r²SCAN ΔSCF on r²SCAN+rVV10 geometries gives a surface Pt atom (bonded to 9 Pt, and to F of the adsorbate; 0.1 Å above the adsorbate-free surface's top heavy atom) beside the adsorbed product of the step WF6 → WF5* + F* on clean Pt(111) (coverage 0.94 per nm²) (remark: its lab check passed, but had no case like this; the program warned about the relaxation's electronic state; the product may have lower forms) a Pt 4f7/2 BE (vs. E_F, one-point calibration to experiment) of 71.53 eV, a Pt 4f7/2 BE shift from the substrate signal of 0.47 eV, a Pt 4f7/2 core-level shift excluding final-state screening, relative to the same line of the substrate of 0.37 eV and a final-state component of the Pt 4f7/2 CLS (referenced to the substrate line) of 0.10 eV.